Simulation summary

With DFT (PBE), we obtain for ZrGeO₄ [I4̄m2] an electron effective mass of 0.62 m_e. Calculations on SnSi3O8 [P-4m2] with revPBE+D3 yield an electron effective mass of 1.16 m_e. With DFT (r2SCAN), we obtain for Na2TaNbO6 [R3] (remark: doubtful) an electron effective mass of 2.86 m_e. Calculations on SnZrGe2O8 [Pmm2] with PBE+D3(BJ) yield an electron effective mass of 0.23 m_e.